Computed values

cubic indium oxide, substitutional Ca impurity at the In site (Ca_In), charge 0, spin 1/2, on the In site with 6 O at a mean 2.18 Å, about C1 symmetry, nucleus: In with 6 O at 2.12 to 2.24 Å, 2.23 Å from the atom with the most spin by DD-PBE0 on HSE06 geometries (remark: a lower, rearranged state exists; the isotropic part lacks core polarization) → isotropic hyperfine coupling constant a_iso for ¹¹⁵In -68.7 MHz, ¹¹⁵In anisotropic HF coupling A_aniso (A∥ = A_iso + 2A_aniso) -2.81 MHz